Task: estimate the PBEsol result for Ni substituting for Al at the Σ5 (310)[001] symmetric tilt grain boundary in IrAl with the CsCl structure (A = 0.85 nm² per solute) (remark: not checked against measurements).
Answer: impurity segregation energy at the most favourable site with respect to a substitutional lattice site in bulk IrAl (negative = exothermic) -0.28 eV